{"formula": "CH3CH2CH3 adsorbed on Ni/Si-terminated NiSi(111)", "xc": "rev-vdW-DF2", "remark": "this method missed its lab check", "adsorption energy (negative values indicate binding) [eV]": -0.34, "energy of formation from CH4(g) and H2(g) [eV]": 0.99}
{"formula": "iPrOH adsorbed on hydroxylated α-Al2O3(0001), with 15.3 bridging OH per nm²", "case": "coverage 0.73 per nm², intact", "xc": "rev-vdW-DF2//r2SCAN+rVV10", "remark": "not checked against measurements", "E_ads (negative for stable adsorption) [eV]": -0.77}
{"formula": "thiophene adsorbed on Co(0001), with a full layer of H in fcc hollows", "case": "molecular adsorbate, areal density 1.19 nm⁻²", "xc": "r2SCAN+rVV10", "remark": "not checked against measurements; at best metastable, as a reacted form is lower in r2SCAN+rVV10", "E_ads (negative for stable adsorption) [eV]": -0.49}
{"formula": "CF2 on fluorinated wurtzite ZnO(10-10) with 11.9 F/nm²", "case": "molecular adsorbate, areal density 0.75 nm⁻²", "xc": "ωB97M-V//r2SCAN+rVV10", "remark": "not checked against measurements; the surface is metastable, as it has a lower form; at best metastable, as a reacted form is lower in r2SCAN+rVV10; a bond of the surface opens", "E_ads (negative for stable adsorption) [eV]": -1.72}
{"formula": "Hf(NMe2)4 adsorbed on a free monolayer of MoS2", "case": "molecular adsorbate, areal density 0.72 nm⁻²", "xc": "HSE06-D3//r2SCAN+rVV10", "remark": "not checked against measurements", "E_ads (negative for stable adsorption) [eV]": -1.08}
{"formula": "MoO2Cl2 adsorbed on Mo(110) precovered with 6.2 O per nm²", "case": "1.12 nm² cell", "xc": "optB88-vdW//rev-vdW-DF2", "remark": "the same calculation in rev-vdW-DF2 missed its lab check on clean surfaces; the layer rearranges into a higher form than its reference, and a lower one may exist; an adsorbed state may be short-lived; it may split as it lands", "adsorption energy (negative values indicate binding) [eV]": -3.84, "ΔΔE_ads vs. clean surface (positive = weaker binding) [eV]": 1.11}
{"formula": "BCl3 adsorbed on Si(100)-(2×1), with one OH and one H on each dimer, and every OH on the same side of the row", "case": "coverage 0.85 per nm², intact", "xc": "HSE06-D3//r2SCAN+rVV10", "remark": "not checked against measurements; at best metastable, as a reacted form is lower in r2SCAN+rVV10", "E_ads (negative for stable adsorption) [eV]": -1.14}
{"formula": "AlHF2 adsorbed on Rh(111)", "xc": "optB88-vdW//rev-vdW-DF2", "remark": "the same calculation in rev-vdW-DF2 missed its lab check; a bond is so stretched that an adsorbate may be little more than its pieces", "adsorption energy (negative values indicate binding) [eV]": -2.30, "formation energy, ΔE_form, using solid Al, HF gas and H2 gas as references [eV]": -4.79}
{"formula": "Pt(MeCp)Me3 adsorbed on W(110), with half a layer of O in threefold hollows (2×1)", "case": "molecular adsorbate, areal density 0.88 nm⁻²", "xc": "r2SCAN+rVV10", "remark": "not checked against measurements", "E_ads (negative for stable adsorption) [eV]": -0.96}
{"formula": "SiCl4 on Si-terminated Mo3Si(110)", "xc": "optB88-vdW//rev-vdW-DF2", "remark": "the same calculation in rev-vdW-DF2 missed its lab check", "adsorption energy (negative values indicate binding) [eV]": -0.54, "formation energy w.r.t. HCl(g) + SiH4(g) + H2(g) [eV]": -3.80}
{"formula": "MoF6 adsorbed on bare anatase TiO2(101)", "case": "coverage 0.86 per nm², intact", "xc": "HSE06-D3//r2SCAN+rVV10", "remark": "not checked against measurements; at best metastable, as a reacted form is lower in r2SCAN+rVV10", "E_ads (negative for stable adsorption) [eV]": -0.46}
{"formula": "atomic F adsorbed on bare 4H-SiC(11-20)", "case": "adsorbate loading of 0.93 per nm²", "xc": "ωB97M-V//r2SCAN+rVV10", "remark": "the same calculation in r2SCAN+rVV10 missed its lab check", "E_ads (negative for stable adsorption) [eV]": -5.22, "E_ads (vs. ½ F2) [eV]": -4.40}
{"formula": "Hf(MeCp)2Me(OMe) adsorbed on α-cristobalite SiO2(101) with 4.9 single silanols per nm²", "case": "molecular adsorbate, areal density 0.61 nm⁻²", "xc": "RPBE-D3//r2SCAN+rVV10", "remark": "the same calculation in r2SCAN+rVV10 missed its lab check", "E_ads (negative for stable adsorption) [eV]": -1.04}
{"formula": "HMe-amd adsorbed on Ni(111)", "case": "HMe-amd: N,N'-dimethylacetamidine", "xc": "r2SCAN+rVV10//rev-vdW-DF2", "remark": "the same calculation in rev-vdW-DF2 missed its lab check", "adsorption energy (negative values indicate binding) [eV]": -1.88, "formation energy w.r.t. CH4(g) + NH3(g) + H2(g) [eV]": 3.27}
{"formula": "HF/Ta(110), clean surface", "case": "molecular adsorbate, areal density 0.81 nm⁻²", "xc": "RPBE", "remark": "the same calculation in r2SCAN+rVV10 missed its lab check; at best metastable, as a reacted form is lower in r2SCAN+rVV10", "E_ads (negative for stable adsorption) [eV]": -0.09}
{"formula": "AlEt2Cl adsorbed on bare Cu(111)", "case": "molecular adsorbate, areal density 1.14 nm⁻²", "xc": "rev-vdW-DF2", "remark": "the same calculation in r2SCAN+rVV10 missed its lab check; counts from the monomer, though the vapour can be largely dimers", "E_ads (negative for stable adsorption) [eV]": -1.24}